First-principles data

Formula, Case, Method, Remark, "Standard deviation of the full EPR spectrum due to In, Ga and H hyperfine coupling, averaged over 16 sites [mT]", "Second-moment width √M_2 of the whole EPR spectrum from In, Ga and H hyperfine couplings (lowest of 16 sites) [mT]", "σ of the entire EPR pattern (In, Ga and H hfs), max of 16 sites [mT]", "1σ scatter over 16 sites in the square root of the second central moment of the full ESR spectrum from In, Ga and H hyperfine splittings [mT]"
low-density amorphous InGaZnO₄ (5.53 g/cm³), O vacancy holding one H (charge 0; with one electron trapped on metals), HSE06 on r2SCAN geometries, not checked against measurements; a learned potential made the glass; such forms are almost never the stable ones; some sites may ionize in a larger cell, 479.8, 58.0, 916.3, 194.7